Simulation summary

Calculations on a Ga atom (neighbours O at 1.87, 1.88, 1.88, 1.99 and 2.07 Å; nearest metal Ga at 2.86 Å; 2.16 Å from the defect) at an O vacancy (charge +1; the missing O was bonded to 4 Ga; nearest metals Ga at 1.8 Å, Ga at 2.2 Å, Ga at 2.2 Å, Ga at 2.3 Å and Ga at 3.4 Å) in Ga2O3 in the amorphous phase with LAK on r²SCAN geometries (remark: a learned potential made the glass; this form is never the stable one in HSE06) yield a s-orbital spin population in the atom's PAW sphere of 0.001 electrons, a p-electron spin moment of the atom within its PAW sphere of 0.000 electrons and a d-orbital spin population in the atom's PAW sphere of 0.003 electrons.
Calculations on the aqueous reaction of water with the GaAs model cluster Ga(OH)2(H2O)-AsH2 that breaks the Ga–As bond (no further explicit waters, etchant at 1 mol/L, hydrolysis) with ωB97M-V/SMD//B3LYP-D4 (remark: this method missed its lab check; the metal has fewer neighbors than in many solids, so may react far more easily than its film; the metal may hold too few waters; ωB97M-V's barriers on metals are below measured ones) yield a Δ‡G at 25 °C (greatest increase from the reactants or any preceding local minimum) of 98.1 kJ/mol and a lg(k/s⁻¹) per bond from Eyring theory in pure H2O at 25 °C of -4.4.
Calculations on the reaction NH2* + H* → NH3(g) (recombinative desorption) at two neighbouring top atoms (Ga-NH2 and Ga-H) on otherwise H-covered GaN(0001) surface at +3.0% biaxial in-plane strain (H coverage of 3/4 monolayer, surface supercell of 1.11 nm²) with r²SCAN+rVV10 (remark: this method missed its lab check on barriers) yield a barrier height of 1.29 eV, a reverse barrier height with respect to the products in their adsorbed state of 0.55 eV and a max(Ej − Ei) over all states i and later states j of the reaction path, including the desorbed state of 2.59 eV.
With LAK on r²SCAN geometries, we obtain for an O atom (bonded to 2 In and 2 Ga; 3.91 Å from the defect) at interstitial H (charge -1; as H on metal; nearest metals Ga at 1.6 Å, In at 2.9 Å, Zn at 2.9 Å, In at 3.1 Å and Zn at 3.1 Å) in amorphous InGaZnO4 of low density (4.75 g/cm³) (remark: such values missed their lab check; a learned potential made the glass; the structure isn't a minimum in HSE06; usually not the lowest form at this charge; includes a lasting rearrangement of the glass) a ¹⁷O quadrupolar coupling constant C_Q of -3.42 MHz.
Calculations on wurtzite GaN with 6.25% Mg on the cation sublattice compensated by V_N on 2.08% of N sites (zero pressure, one Ga45Mg3N47 SQS, single-domain state) with r²SCAN+rVV10 yield a clamped-ion piezoelectric coefficient e33 of -0.79 C/m², an internal-strain contribution to the piezoelectric constant e33 of 1.65 C/m² and a C33 (clamped-ion) of 441 GPa.
Calculations on the reaction RhCp(CO)2* → Rh(CO)2* + (Cp)* on Rh(111) precovered with 5.7 NH per nm² (1.57 nm² cell) with r²SCAN+rVV10//rev-vdW-DF2 (remark: the same calculation in rev-vdW-DF2 missed its lab check on clean surfaces' barriers; the barrier may be too high, as the path starts above the reactants' lowest state; DFT didn't follow the whole path; the slab's lower magnetic state isn't used; the clean surface's value is doubtful; it binds differently on the clean surface) yield a transition-state energy relative to that on the clean surface, both referenced to the gas phase of 1.28 eV.
With RPBE//r²SCAN+rVV10, we obtain for pyridine adsorbed on Pt (111), bare (simulation cell cross-section 1.07 nm²) (remark: not checked against measurements; its electronic state is in doubt) an adsorption energy for molecular (undissociated) adsorption, negative if favourable of 0.18 eV.
Calculations on a surface O atom (bonded to H and Al, and to Ge of the adsorbate; 0.1 Å below the adsorbate-free surface's top heavy atom) beside intact adsorbed GeCl4 on Al2O3 (amorphous, 7.2 surface OH per nm²) (areal coverage of 0.90 per square nanometer) with r²SCAN ΔSCF on r²SCAN+rVV10 geometries (remark: its lab check passed, but had no case like this; one small patch, and a learned potential made the glass; the surface is metastable, as it has a lower form; a bond of the surface opens) yield a binding energy Eb of the oxygen 1s level with respect to the vacuum level of the surface without adsorbates (calibrated to one measured line) of 537.67 eV, an O 1s CLS relative to the substrate component of 1.64 eV, an initial-state part of BE(O 1s) − BE(substrate O 1s) of 1.34 eV and a final-state term of ΔEB(O 1s) relative to the substrate peak of 0.30 eV.
With r²SCAN-D4//ωB97X-D3(BJ), we obtain for H⁻ production by DEA to gas-phase HCOCl with ClCO as the neutral fragment (remark: not checked against measurements) an Eth (thermochemical, 0 K) of 3.06 eV.
With binary-encounter-Bethe (BEB) theory on Hartree-Fock orbitals with an ωB97M-V threshold, we obtain for gaseous C2F2 (name: difluoroacetylene) (remark: not checked against measurements) an electron energy at the ionization cross section maximum of 100 eV.
Calculations on an isolated system of one neutral beryllium atom and one neutral carbon atom (lowest electronic state found, classical scattering, repulsive part of the potential, Be projectile on a stationary C target, lab-frame energy) with scalar-relativistic r²SCAN (remark: not checked against measurements) yield a nuclear stopping cross-section εn at an incident energy of 175 eV of 77.5 eV Å², a nuclear stopping cross-section εn at an incident energy of 525 eV of 98.7 eV Å², a nuclear stopping cross-section εn at an incident energy of 1750 eV of 111 eV Å² and a nuclear stopping cross-section εn at an incident energy of 5251 eV of 93.8 eV Å².
Calculations on the gas-phase reaction cyclo[C(CH3)CH2CH2CHCHCH] → cyclo[C(CH3)CHCH2CHCHCH] + H with a collision-limit estimate on r²SCAN-D4//PBE0-D3(BJ) with Lindemann falloff (remark: not checked against measurements) yield a log10 of an upper bound on the rate constant in s⁻¹ at 300 °C, in 100 Pa of N2 of -9.8.
Calculations on one Ga atom on a free-standing 1H-MoS2 sheet missing one complete MoS_6 trigonal prism (landing site, 74 atoms in the sheet supercell) with r²SCAN+rVV10 yield a top filled electronic level, measured from the vacuum level on the side where the atom sits of -5.90 eV and an energy of the lowest unoccupied state referenced to the atom-side vacuum level of -5.50 eV.
Calculations on an isolated pair of neutral Xe and Cs atoms (lowest electronic state found, classical scattering by the repulsive part of the potential, by centre-of-mass energy) with scalar-relativistic LDA (remark: not checked against measurements) yield an elastic momentum-transfer cross section Qm at 100 eV of 7.03 Å², an elastic momentum-transfer cross section Qm at 300 eV of 4.15 Å², an elastic momentum-transfer cross section Qm at 1000 eV of 2.21 Å² and an elastic momentum-transfer cross section Qm at 3000 eV of 1.15 Å².
Calculations on a Cl atom (bonded to Si of the surface) of reacted Cl2 (split into CH3Cl (with CH3 from the slab, with no bond to the surface) and Cl (on Si)) on α-cristobalite SiO2(101) with 4.9 Si-CH3 per nm² (coverage 0.61 per nm²) with r²SCAN ΔSCF on r²SCAN+rVV10 geometries (remark: not checked against measurements; other products may be lower) yield a Cl 2p3/2 core-level shift with respect to Cl bound to another Cl in gaseous Cl2 of -3.00 eV, an initial-state Cl 2p3/2 CLS vs Cl bonded to Cl in Cl2(g) of -1.81 eV and a final-state term of the Cl 2p3/2 CLS (ref. Cl bound to Cl in gas-phase Cl2) of -1.19 eV.
With r2SCAN meta-GGA, we obtain for a Ga atom (bonded to 4 O; 3.97 Å from the defect) at an O vacancy (charge +2; the missing O was bonded to 4 Ga; nearest metals Ga at 2.1 Å, Ga at 2.1 Å, Ga at 2.1 Å, Ga at 2.2 Å and Ga at 3.3 Å) in amorphous oxide of In and Ga in the atomic ratio 1:2 (remark: not checked against measurements; a learned potential made the glass; without the cell's charged background, about 0.2 eV higher per unit of positive charge; with the core hole its sign may differ) an initial-state chemical shift of the Ga 1s binding energy from its mean in the defect-free film of 0.42 eV and an initial-state Ga 1s core-level binding energy shift relative to the same atom in the defect-free structure of 0.43 eV.
Calculations on hydrogen on the phosphorus site (HP) in zinc-blende InP with HSE06 hybrid DFT yield a most positive stable charge state of 2 e and a lowest thermodynamically stable charge state of 0.00 e.
Calculations on Hf on Ge's site in diamond-cubic Ge in Fd-3m (with the pure elements as reservoirs) with HSE06 hybrid DFT (remark: an unsure finite-size correction; a hybrid suits this metal reservoir poorly; not checked against measurements) yield a formation energy for EF in the middle of the band gap of 2.13 eV, a lowest-formation-energy charge state at midgap of 0.00 e and a formation energy at the VBM for charge state 0 of 2.13 eV.
With PBE0-D3(BJ)/SMD//B3LYP-D4 with no outer waters, we obtain for the aqueous conversion of [Hf(NO3)(OH)3(H2O)3] (capped octahedral, singlet, ligand bound by 1 O) to [Hf(NO3)(OH)3(H2O)] (octahedral, singlet, ligand bound by 2 O) (balanced by liquid water; ligand, in any protonation state: nitrate) (remark: not checked against measurements) a standard Gibbs free energy change at 25 °C of -23.8 kJ/mol.
With B2GP-PLYP-D3(BJ)//ωB97X-D3(BJ), we obtain for the gas-phase dissociative electron attachment e⁻ + ReO2(OH) → ReO2 + OH⁻ (remark: not checked against measurements) an Eth (thermochemical, 0 K) of 3.61 eV.
With PBEsol on r²SCAN geometries, we obtain for copper on the silicon site (CuSi) in NiSi in Pnma (chemical-potential range limited by precipitation of the pure elements or by vacancies forming spontaneously, without other compounds as competing phases) (remark: not checked against measurements) a Cu impurity formation energy in the Ni-rich limit, referenced to bulk Cu of 0.10 eV and a Cu impurity formation energy in the Si-rich limit, referenced to bulk Cu of 1.28 eV.
Calculations on an isolated system of one neutral boron atom and one neutral barium atom (for the lowest-energy unrestricted determinant found) with scalar-relativistic r²SCAN yield a mean-square total spin ⟨S²⟩ at a distance of 0.45 Å of 0.77, a mean-square total spin ⟨S²⟩ at a distance of 0.5 Å of 0.78, a mean-square total spin ⟨S²⟩ at a distance of 0.6 Å of 0.76, a mean-square total spin ⟨S²⟩ at a distance of 0.7 Å of 0.75, a mean-square total spin ⟨S²⟩ at a distance of 0.8 Å of 0.76 and a mean-square total spin ⟨S²⟩ at a distance of 0.9 Å of 0.76.
Calculations on the first intermediate in the aqueous cleavage of the Ge-O bond of Ge(OH)2F-OSiH3 (a cluster model of SiGe's oxide) by acid hydrolysis with H3O⁺ (3 further explicit waters, etchant at 1 mol/L, associative path; at this point: adduct) with B3LYP-D4/C-PCM yield a Ge–O(leaving group) distance of 1.773 Å.
Calculations on Al(C2H5)Br2/Al3Sc(111) with mixed Al/Sc termination with RPBE//rev-vdW-DF2 (remark: the same calculation in rev-vdW-DF2 missed its lab check; some starts fell apart, so it may be short-lived) yield an Ead (negative = bound) of -0.90 eV and a formation energy w.r.t. Al(s) + HBr(g) + CH4(g) + H2(g) of -1.40 eV.